{"formula": "Hg2PbZn3S6", "sg": "No. 1", "xc": "AM05", "remark": "doubtful", "reciprocal of the direction-averaged inverse hole effective mass [m_0]": 1.225}
{"formula": "AgCuSc2O4", "sg": "No. 12", "case": "P = 4.5 GPa", "xc": "DFT-PBEsol", "remark": "doubtful", "effective mass of electrons [m_0]": 0.67}
{"formula": "Rb3Cl2Br", "sg": "No. 164", "case": "at the lattice parameters of K3Cl2Br", "xc": "DFT-PBEsol", "static k value": 4.4}
{"formula": "HfOI2", "sg": "No. 160", "xc": "HSE06+D3", "average volume per atom [A^3/atom]": 24.0}
{"formula": "Ni4YB", "sg": "No. 191", "case": "(0001) plane strained biaxially by -0.5%", "xc": "DFT (r2SCAN)", "average volume per atom [A^3/atom]": 12.1}
{"formula": "Al4FeCr3", "sg": "No. 123", "xc": "PBEsol+SOC", "remark": "not the ground state", "calculated VBM–CBM gap [eV]": 0.00}
{"formula": "Cd4Hg2SeSTe4", "sg": "C222", "case": "+0.5% biaxial strain in the (001) plane", "xc": "hybrid DFT (HSE06)", "maximum distance from Se to its first-shell neighbors [Å]": 2.709, "strain perpendicular to the (001) plane [%]": -0.662}
{"formula": "Al7Sb5As2", "sg": "No. 160", "xc": "hybrid DFT (HSE06)", "a-axis length [Å]": 4.264, "lattice constant c [Å]": 73.20, "ρ [g cm⁻³]": 4.094, "mean nearest-neighbor separation [Å]": 2.582, "shortest Sb nearest-neighbour distance [Å]": 2.635, "maximum distance from Sb to its first-shell neighbors [Å]": 2.667}
{"formula": "Ca2SiTe4", "sg": "No. 10", "xc": "DFT (r2SCAN)", "remark": "doubtful: it includes the strain energy of another functional's geometry", "energy difference ΔE with respect to the Cmmm ordered configuration [meV atom⁻¹]": 188.8}
{"formula": "MgMnRu4Ga2", "sg": "P4/mmm", "case": "P4/mmm order with 33% unlike pairs", "xc": "DFT-PBEsol", "a-axis length [Å]": 4.243, "lattice constant c [Å]": 5.953, "ρ [g cm⁻³]": 9.652, "mean nearest-neighbor separation [Å]": 2.585}
{"formula": "InMnRh2", "sg": "No. 123", "xc": "PET-OMat-S (machine-learned potential)", "Voigt–Reuss–Hill shear modulus [GPa]": 68.08, "Young's modulus E in the Hill approximation [GPa]": 177.8, "C11 [GPa]": 210.6, "C12 [GPa]": 131.7, "C13 [GPa]": 117.1, "C33 [GPa]": 220.5}
{"formula": "Zn2CuP2O8", "sg": "No. 2", "xc": "MACE-MPA-0 (machine-learned potential)", "remark": "without LO-TO splitting", "highest phonon wavenumber at q = 0 (without LO–TO splitting) [1/cm]": 1020}
{"formula": "cubic spinel MgMn2O4", "sg": "Fd-3m", "xc": "DFT (r2SCAN)", "magnetization M [Bohr magnetons per atom]": 1.14, "observed": "MgMn2O4 (phase not stated): saturation moment per atom 0.029 μB (4.2 K, approximate)"}
{"formula": "CuYF6", "sg": "No. 148", "xc": "DFT-PBEsol", "average volume per atom [A^3/atom]": 13.9}
{"formula": "ZrTe5 (zirconium pentatelluride)", "sg": "No. 63", "case": "-0.75% strain applied along the [001] axis", "xc": "r2SCAN+D3(BJ)", "maximum distance from Zr to its first-shell neighbors [Å]": 3.004, "mean ε_trans [%]": 0.143}
{"formula": "InPd6Cr", "sg": "No. 123", "xc": "DFT-PBEsol", "a-axis length [Å]": 3.900, "lattice constant c [Å]": 7.829, "ρ [g cm⁻³]": 11.23, "mean nearest-neighbor separation [Å]": 2.715, "shortest Cr nearest-neighbour distance [Å]": 2.700, "maximum distance from Cr to its first-shell neighbors [Å]": 2.758}